Calculated properties

Formula	System	Method	Remark	Result
amorphous oxide of In and Ga in the atomic ratio 2:1	In atom (neighbours O at 2.06, 2.08, 2.10, 2.18 and 2.18 Å; nearest metal Ga at 3.01 Å; 3.03 Å from the defect) at interstitial H (charge +1; as a hydroxyl; nearest metals In at 2.5 Å, In at 2.6 Å, In at 2.8 Å, Ga at 2.9 Å and In at 3.0 Å)	LAK on r2SCAN geometries	such values missed their lab check, which had only other elements; a learned potential made the glass; includes a lasting rearrangement of the glass	quadrupole coupling C_Q of ¹¹⁵In 333 MHz; field-gradient asymmetry η 0.32
amorphous oxide of In and Ga in the atomic ratio 1:1	In atom (bonded to 5 O; 3.39 Å from the defect) at an O vacancy holding one H (charge +1; as H on metal; the missing O was bonded to 1 In and 2 Ga; nearest metals Ga at 1.6 Å, In at 2.2 Å, Ga at 2.8 Å, In at 3.4 Å and Ga at 3.6 Å)	LAK on r2SCAN geometries	such values missed their lab check, which had only other elements; a learned potential made the glass; includes a lasting rearrangement of the glass	quadrupole coupling C_Q of ¹¹⁵In 230 MHz